Simulation summary

r2SCAN meta-GGA gives Ir₂SnSi₂ in I4/mmm, #139 a states at the Fermi level per eV per atom of its element (Ir 5d) of 0.31, a states at the Fermi level per eV per atom of its element (Sn 5s) of 0.13, a states at the Fermi level per eV per atom of its element (Sn 5p) of 0.33 and a states at the Fermi level per eV per atom of its element (Si 3p) of 0.14.
r2SCAN meta-GGA gives Li2RhAl in F-43m a states at the Fermi level per eV per atom of its element (Rh 4d) of 0.40 and a states at the Fermi level per eV per atom of its element (Al 3p) of 0.52.
r2SCAN meta-GGA predicts that Sr3Rh4Zn4 in I-43m has a states at the Fermi level per eV per atom of its element (Sr 4d) of 0.066, a states at the Fermi level per eV per atom of its element (Rh 4d) of 0.13 and a states at the Fermi level per eV per atom of its element (Zn 3d) of 0.002.
r²SCAN+rVV10 gives CaPtBi₂ in P4/nmm, #129 a states at the Fermi level per eV per atom of its element (Ca 3d) of 0.26, a states at the Fermi level per eV per atom of its element (Pt 5d) of 0.32, a states at the Fermi level per eV per atom of its element (Bi 6s) of 0.022 and a states at the Fermi level per eV per atom of its element (Bi 6p) of 0.45.
r2SCAN meta-GGA predicts that Mg₃Al₁₁ in Immm, #71 has a states at the Fermi level per eV per atom of its element (Al 3p) of 0.30.
r²SCAN+rVV10 gives La8P3NSe4 in R-3m a states at the Fermi level per eV per atom of its element (La 5d) of 0.55, a states at the Fermi level per eV per atom of its element (La 4f) of 0.081, a states at the Fermi level per eV per atom of its element (P 3p) of 0.056, a states at the Fermi level per eV per atom of its element (N 2p) of 0.036 and a states at the Fermi level per eV per atom of its element (Se 4p) of 0.058.
r2SCAN meta-GGA gives MnCo2Sn3 in Cmmm a states at the Fermi level per eV per atom of its element (Mn 3d) of 0.26, a states at the Fermi level per eV per atom of its element (Co 3d) of 0.50, a states at the Fermi level per eV per atom of its element (Sn 5s) of 0.022 and a states at the Fermi level per eV per atom of its element (Sn 5p) of 0.17.
r2SCAN meta-GGA predicts that Mg₈AuZn₂ in Immm, #71 has a states at the Fermi level per eV per atom of its element (Au 5d) of 0.025 and a states at the Fermi level per eV per atom of its element (Zn 3d) of 0.003.
r2SCAN meta-GGA gives B2 CoAl in Pm-3m a states at the Fermi level per eV per atom of its element (Co 3d) of 0.24 and a states at the Fermi level per eV per atom of its element (Al 3p) of 0.080.
r2SCAN meta-GGA gives Ag₆ZnGa₈ in R-3, #148 a states at the Fermi level per eV per atom of its element (Ag 4d) of 0.057, a states at the Fermi level per eV per atom of its element (Zn 3d) of 0.003, a states at the Fermi level per eV per atom of its element (Ga 4s) of 0.088 and a states at the Fermi level per eV per atom of its element (Ga 4p) of 0.29.
r2SCAN meta-GGA gives La₂Au₄InGe₃ in P-4m2, #115 a states at the Fermi level per eV per atom of its element (La 5d) of 0.58, a states at the Fermi level per eV per atom of its element (La 4f) of 0.11, a states at the Fermi level per eV per atom of its element (Au 5d) of 0.10, a states at the Fermi level per eV per atom of its element (In 5s) of 0.078, a states at the Fermi level per eV per atom of its element (In 5p) of 0.31 and a states at the Fermi level per eV per atom of its element (Ge 4s) of 0.038.
r²SCAN+rVV10 gives Sr₂Au₅Sb₃ in Ibam, #72 a states at the Fermi level per eV per atom of its element (Sr 4d) of 0.31, a states at the Fermi level per eV per atom of its element (Au 5d) of 0.091, a states at the Fermi level per eV per atom of its element (Sb 5s) of 0.039 and a states at the Fermi level per eV per atom of its element (Sb 5p) of 0.39.